amorphous SiO2 with 4.1 OH/nm², reaction [C7H17NO2Si]H* + Ru(EtCp)2 → [C7H17NO2Si]Ru(EtCp)* + EtCpH (Ru(EtCp)2 = bis(ethylcyclopentadienyl)ruthenium) at a full inhibitor layer of (3-aminopropyl)triethoxysilane (bound by APTES + H* → SiC7H18NO2* + C2H6O; 1.4 per nm²), less one molecule per cell,, in-plane cell area 1.45 nm², pressure of the gas 10 Pa | transition-state theory on HSE06-D3(BJ)//r²SCAN+rVV10 (remark: not checked against measurements; an unconfirmed saddle; one patch of a glass that a learned potential made; the slab has a lower form; with estimated vibrations) | decadic logarithm of the rate coefficient in s⁻¹ for reaction out of the adsorbed state at 250 °C: -20.4